Calculated properties

initially bare Mo(211), after adsorbing 6.2 Br per nm², 0.97 nm² cell | r2SCAN+rVV10 (remark: r2SCAN+rVV10's magnetism here may be an artefact) | mean Bader charge (added Br bonded to 2 Mo): -0.53 e | mean Br-Mo bond length (added Br bonded to 2 Mo): 2.604 Å
α-cristobalite SiO$_2$(101) slab bearing 4.9 single silanols (≡Si-OH) per square nanometer of surface, band of the Si-O stretch of OH bonded to Hf and Si (one mode per cell) at the reacting site after the step O-HfI3* + H2O → O-HfI2(OH)* + HI (earlier: HfI4 binds at O-H and loses I as HI), lateral cell size 1.6 nm² | DFT (PBEsol) (remark: such values missed their lab check in r2SCAN+rVV10; the product may have lower forms; less sure, as it couples to atoms that were held) | harmonic wavenumber: 799 cm-1
surface-bound SiH$_3$CH$_3$ on (10$\bar{1}$1)-oriented hexagonal MoSi$_2$ with silicon termination | RPBE//rev-vdW-DF2 (remark: the same calculation in rev-vdW-DF2 missed its lab check) | adsorption energy (negative if bound): 0.15 eV | formation energy (against CH4(g), SiH4(g) and H2(g)): 0.47 eV
outward diffusion of F at the Al-terminated Al3Ti(110) surface, 1.4 F atoms/nm², from its most stable site 2.15 to 5 Å deep to that up to 2.15 Å deep | BEEF-vdW on rescaled rev-vdW-DF2 geometries (remark: not checked against measurements) | overall barrier (without zero-point energy): 0.00 eV
an adlayer of CH on Al/Cu-terminated θ-CuAl2(101), 1.41 nm² cell | r2SCAN+rVV10//rev-vdW-DF2 (remark: not checked against measurements; the surface itself rearranges; may be far too high, as forms that rebuild the surface were set aside) | mean formation energy per adsorbate (8.5 per nm², against CH4(g) and H2(g)): 1.68 eV | mean formation energy per adsorbate (9.2 per nm², against CH4(g) and H2(g)): 1.68 eV
Ge(100)-2×1 covered by OH and H (one each per dimer), same-side OH arrangement along the dimer row, reaction O-H* + AlMe3 → O-AlMe2* + CH4 (first ligand exchange), 1.28 nm² slab cell | r2SCAN+rVV10 | H-C distance at the transition state (a bond that the reaction forms): 1.50 Å | Al-O distance at the transition state (a bond that the reaction forms): 1.85 Å | O-H distance at the transition state (a bond that the reaction breaks): 1.17 Å | Al-C distance at the transition state (a bond that the reaction breaks): 2.12 Å | lower bound on the transition state's imaginary frequency: 1152 cm-1
Ti2N (space group P42/mnm), Cr migration by the vacancy mechanism, on Ti's site, paired with a vacancy of Ti, rich limits set by the pure elements or spontaneous vacancies, ignoring other compounds | DFT (r2SCAN) (remark: this method missed its lab check; diffusion in real samples may be far faster) | activation energy of diffusion with equilibrium vacancies (Ti-rich): 5.94 eV | activation energy of diffusion with equilibrium vacancies (N-rich): 3.74 eV
OH adsorbed on fluorinated rutile GeO2(110), with 5.6 terminal F and 5.6 bridging F per nm², coverage 0.93 per nm², intact | ωB97M-V//r2SCAN+rVV10 (remark: not checked against measurements; depends on the slab's thickness) | adsorption energy (negative if bound): -0.29 eV
amorphous multicomponent oxide with In, Ga and Zn cations in a mole ratio of 10:1:1, In atom (neighbours O at 2.10, 2.11, 2.23 and 2.51 Å; H at 1.79 Å; nearest metal In at 3.30 Å; 1.79 Å from the defect) at interstitial H (charge -1; as H on metal; nearest metals In at 1.8 Å, Ga at 2.3 Å, In at 2.9 Å, In at 2.9 Å and In at 3.7 Å) | LAK ΔSCF on r2SCAN geometries (remark: not checked against measurements; a learned potential made the glass; usually not the lowest form at this charge; without the cell's charged background, about 0.2 eV higher per unit of positive charge) | core-level In 3d binding-energy shift (relative to its element's mean in the defect-free film): -0.33 eV
Si DB backed by three O atoms near the Si(001)/SiO$_2$ interface, 3.1 Å into the amorphous SiO2 from interface 1, total charge 0, reaction: Si• + HF → Si-F + H | RPBE + transition-state theory with a kT/h prefactor (remark: one path at one site in one model; the products have a lower arrangement; not checked against measurements) | log10 of the zero-point-corrected reverse rate per second (at 125 °C): -5.8 | log10 of the zero-point-corrected reverse rate per second (at 400 °C): 2.1
F on O's site in amorphous In-Ga-Zn oxide (In:Ga:Zn = 2:3:1), at an O site originally bonded to Ga at 1.91 Å, Zn at 1.95 Å, Zn at 1.98 Å, In at 2.20 Å | DD-PBE0 (remark: a learned potential made the glass; not checked against measurements; one site in one model; one of its charges may have a lower form; the ion has left its site, so it's more like an interstitial near a neutral vacancy; a lower form of another sort isn't counted) | transition level below conduction band (+1/-1): -0.09 eV
reaction TiCpCl3* + SiI3* → TiCpCl2* + SiClI3* on Si-terminated C49-TiSi2(021) (axes a < c < b) | RPBE//rev-vdW-DF2 (remark: this method puts whole depositions too far uphill; an adsorbed state has a lower form, perhaps behind a barrier; the surface itself rearranges; an adsorbate has partly split) | reaction energy (each species adsorbed separately): -0.64 eV
freestanding (101)-oriented rutile TiO$_2$ (P42/mnm) film 6 cation layers thick, 2×1 cell, 3 O replaced by 2 N, done 1 times on each face per 50 Å² | r2SCAN+rVV10 (remark: not checked against measurements) | surface energy (mean of both faces, relative to the crystal and free NH3 and H2O at 0 K): 2.6 J/m² | energy change from the bare film (per 3 O replaced by 2 N, taking up NH3 and giving off H2O, negative if favorable): 3.398 eV | magnitude of the difference between its faces' vacuum levels: 0.00 eV | change in ionisation energy from the bare film (from the bulk band edge, mean of both faces): 0.51 eV
RuAl (space group Pm-3m), F-O pair (F off-centre on a vacant Ru site and interstitial O), CsCl type structure, 108-site supercell, 5.41 Å apart, sharing no host neighbours, F beside 2 Al, O beside 2 Al and 1 Ru | DFT (r2SCAN) | shortest O-Al distance: 1.80 Å
bare monoclinic ZrO2(-111), ordered monolayer of the thiol C12H23F3S (R-SH → RS* + H*, R = 12,12,12-trifluorododecyl, H* on a surface anion), 4.51 molecules per nm², 2 per cell | BEEF-vdW on rev-vdW-DF2 geometries (remark: not checked against measurements; protons moved, so the layer isn't quite the equation's product) | reaction energy per molecule (from the uncoated surface and the gas, negative if favourable): -1.05 eV
dangling bond of N3≡Ga• type near the SiO$_2$ interface with both polar faces of Al$_{0.25}$Ga$_{0.75}$N, 0.6 Å into the Al0.25Ga0.75N from interface 1, the metal face, (0001), of Al0.25Ga0.75N against SiO2, total charge 0, reaction: among the atoms of Ga• + HF, a step that breaks F-H and forms Al-F and O-H | RPBE (remark: one path at one site in one model; an end point may not be fully relaxed; not checked against measurements) | energy of the initial state relative to the neutral dangling bond alone and HF in the gas: -0.13 eV
sapphire (aluminum oxide), La–Zr defect pair (LaAl–ZrAl), charge -1, spin 1, about C1 symmetry, nucleus: Al with 6 O at 1.85 to 2.01 Å, 3.47 Å from the atom with the most spin | DD-PBE0 on HSE06 geometries (remark: the isotropic part lacks core polarization) | isotropic ²⁷Al hyperfine coupling a: 8.21 MHz | axial ²⁷Al hyperfine coupling b (A∥ = a + 2b): 0.64 MHz
CF$_2$ on GaN(10$\bar{1}$0) capped by one F per surface Ga and one H per surface N, adsorbed as the whole molecule, 1.01 per square nanometre | r2SCAN+rVV10 in VASP (remark: not checked against measurements; at best metastable, as a reacted form is lower in r2SCAN+rVV10; a bond of the surface opens) | adsorption energy (negative if bound): -1.15 eV
Pca2_1 ZrO$_2$ (111) slab in vacuum (6 cation layers), polar axis c, with 1 × (OH⁻ added on the positive face and H⁺ added on the negative face), doped with 1 La for Zr and 1 interstitial H per 46 Å² cell, dopants in the outermost cation layer at the polarization's negative face | r2SCAN+rVV10 (remark: not checked against measurements) | solution energy (taking up hexagonal La2O3 and H2O and giving off monoclinic ZrO2): -1.772 eV per La
substrate-free alpha-Ga$_2$O$_3$ film (R$\bar{3}$c corundum) with (10$\bar{1}$0) orientation and 10 layers of cations, HF adsorbed on both surfaces at 3 per 67 Å² each, indexed to lattice parameters 5.0, 5.0 and 13.4 Å | r2SCAN+rVV10 (remark: not checked against measurements) | mean cation Bader charge in cation layer 1 (counted from the surface, mean of both faces): 1.97 e | mean cation Bader charge in cation layer 2 (counted from the surface, mean of both faces): 1.97 e | mean cation Bader charge in cation layer 3 (counted from the surface, mean of both faces): 1.97 e | mean cation Bader charge in cation layer 4 (counted from the surface, mean of both faces): 1.97 e | mean cation Bader charge in cation layer 5 (counted from the surface, mean of both faces): 1.98 e
bulk PbF2 (space group Fm-3m), etch reaction PbF2(s) + pyridine(g) → PbF2(py)(g) (py = pyridine) | rev-vdW-DF2//r2SCAN+rVV10 (remark: only r2SCAN+rVV10 has a lab check's verdict) | overall reaction energy per atom removed: 1.39 eV
diffusion of the pair of substitutional S and a vacancy on Si sites along the coincidence interface of Si-terminated CoSi2(111) with Ta-terminated WC-type TaN(0001), matched at 7:12 surface cells, rotated by 10.9°, TaN strained by -2.2% and -2.2% | RPBE (remark: the same calculation in r2SCAN missed its lab check; an idealized interface) | migration barrier (along [-101]): 2.47 eV | migration barrier (along [1-21]): 2.47 eV | migration barrier in the easiest direction minus the bulk's: 0.74 eV | migration barrier in the easiest direction minus the bulk's, plus the segregation energy: -0.84 eV
HCOOH* → COOH* + H* on acac-precovered Ir(111) (3.1 acac/nm²), 1.61 nm² cell, acac: acetylacetonate | optB88-vdW//rev-vdW-DF2 (remark: the same calculation in rev-vdW-DF2 missed its lab check on clean surfaces' barriers; the layer has a lower arrangement that the search missed; counts from the reactant's rearranged layer; the top may be too high, as its layer is in a higher form than the reactant's; the search may have missed a lower arrangement of the layer; it binds differently on the clean surface; the clean surface's cell may differ in width) | energy of the transition state less that on the clean surface, both relative to the gas: 0.23 eV
Al(CH$_3$CH(CH$_3$)O)(CH$_3$)(OH) + H$_2$O → Al(CH$_3$CH(CH$_3$)O)(OH)$_2$ + CH$_4$ (gas phase) | ωB97X-D3(BJ) | activation entropy at 298 K and 1 bar (from separated reactants, singlet path): -157.2 J/(mol K) | zero-point contribution to the activation enthalpy (from separated reactants, singlet path): -0.4 kJ/mol